Calculated properties

LAK on r²SCAN geometries run on amorphous InGaZnO_x (In/Ga/Zn molar ratio 10/1/1), O atom (bonded to 2 In and 1 Ga at 1.81 to 2.11 Å) (the lower in coupling of 2 such), defect-free, melt-quenched sample 5 (remark: such values missed their lab check; a learned potential made the glass) finished: NQCC C_Q for ¹⁷O = 3.79 MHz
DFT-r2SCAN run on Sr+Ge co-substituted GaN in the zinc blende structure (cation site fractions: Sr 25%, Ge 25%), no applied stress, one SQS realization with cell contents Ga24Sr12Ge12N48 (remark: not checked against measurements) finished: lattice constant a = 4.755 Å
r²SCAN on r²SCAN+rVV10 geometries run on ZnSnO3 glass, reaction Sn-O + H2O → Sn-OH + H-O of one molecule with one Sn-O bond, at one 2.29 Å Sn–O bond chosen for a low-energy product, with the attacked Sn bonded to 6 O and the leaving O bonded to 2 Zn and 2 Sn at 97°, 102° and 133° to the bond (remark: not checked against measurements; a learned potential made the glass; the search is unsure in glasses with a metal) finished: pre-reactive complex energy relative to the separated reactants (free molecule and empty glass) = -0.28 eV
PW6B95-D3(BJ)//ωB97X-D3(BJ) run on protonolysis reaction MoF6(g) + HBr(g) → MoBrF5(g) + HF(g) (remark: the same calculation in ωB97M-V missed its lab check on activation energies; part of the path wasn't followed, so the barrier may be higher) finished: enthalpy of the singlet transition state relative to the separated reactants at 298 K = 87.0 kJ/mol
DFT (LDA) run on wurtzite AlN with Mg on 16.7% of the cation sites and Ti on 16.7% of the cation sites, (0001) film at +1% biaxial strain, one quasi-random Al32Mg8Ti8N48 cell, uniform polarization reversal through the layered hexagonal structure (remark: not checked against measurements) finished: polarization reversal barrier = 146.4 meV per formula unit, relative energy of the reversed state (initial state = 0, dopants not redistributed) = -2.0 meV per formula unit, P_s along c (ΔP/2) = 118.3 μC cm⁻²
DFT-r2SCAN run on a-GaZnO (Ga:Zn = 5:1), O atom (bonded to 2 Ga and 2 Zn; 2.81 Å from the defect) at an O vacancy (charge 0; the missing O was bonded to 3 Ga; nearest metals Ga at 1.5 Å, Ga at 1.6 Å, Ga at 2.3 Å, Ga at 3.4 Å and Ga at 3.4 Å) (remark: not checked against measurements; a learned potential made the glass; with the core hole its sign may differ) finished: initial-state ΔBE(O 1s) vs. the O mean in the defect-free film = 0.13 eV, initial-state O 1s core-level binding energy shift relative to the same atom in the defect-free structure = 0.01 eV
DFT-r2SCAN run on amorphous In-Ga-Zn oxide (In:Ga:Zn = 3:1:1), O atom (bonded to 3 In; 2.82 Å from the defect) at an O vacancy with one H 2.8 Å away (charge -1; as H on metal; the missing O was bonded to 3 In; the metals nearest to the vacant site are In at 1.6 Å, In at 1.8 Å, In at 2.3 Å, In at 3.2 Å and Ga at 3.6 Å) (remark: such values missed their lab check; a learned potential made the glass; it may ionize in a larger cell; metals trap two of the electrons, and in HSE06 such forms are almost never as stable as charge +1) finished: NQCC C_Q for ¹⁷O = 4.66 MHz, asymmetry parameter of the nuclear quadrupole interaction = 0.80
PBEsol ΔSCF on r²SCAN+rVV10 geometries run on fluorinated bixbyite Y2O3(111) surface (3.1 bridging F/nm²), C atom (in C5H7O2; bonded to H and 2 C) of reacted acetylacetone (enol) (split into C5H7O2 (on Y) and H (on O)), adsorption density 0.52 nm⁻² (remark: not checked against measurements; other products may be lower) finished: C 1s binding energy shift relative to C bonded to H and 2 C in gas-phase acetylacetone = -1.06 eV
DFT-HSE06 run on monoclinic HfO2 (space group P21/c), Ta on Hf's site next to interstitial N, charge -3, spin 1/2, about C1 symmetry, nucleus: O with 3 Hf at 2.04 to 2.19 Å, part of the defect, 3.21 Å from the atom with the most spin finished: p-orbital spin population in the atom's PAW sphere = 0.020 electrons
r²SCAN+rVV10 run on single Ni adatom on clean Ge(100)-p(2×2) with buckled dimers, reactive adsorption included (remark: this method missed its lab check; an atom lies within the surface; it reacts with the surface, and a lower structure may well be missing) finished: adsorption energy relative to the isolated gas-phase atom (positive = exothermic) = 4.80 eV
r²SCAN on HSE06 geometries run on w-AlN, Y(Al)-Be(Al), charge 0, spin 1/2, about C1 symmetry, nucleus: Al with 4 N at 1.85 to 1.92 Å, 1.92 Å from the atom with the most spin (remark: the isotropic part lacks core polarization) finished: a_iso(²⁷Al) = -22.8 MHz, b(²⁷Al) = (A_∥ − A_iso)/2 = 0.41 MHz
RPBE//rev-vdW-DF2 run on reaction Cu(hfac)(cod)* → Cu(cyclo[CH2CH2CHCHCH2CHCHCH])(hfac)* + H* on Al-terminated θ-CuAl2(001) precovered with 1.6 CH3CH(CH2)CH3 per nm², 1.83 nm² cell, cod: 1,5-cyclooctadiene, hfac: hexafluoroacetylacetonate (remark: the surface itself rearranges; an adsorbed state may be short-lived; it may split as it lands; the layer has a lower arrangement that the search missed) finished: activation energy from the adsorbed reactant = 1.30 eV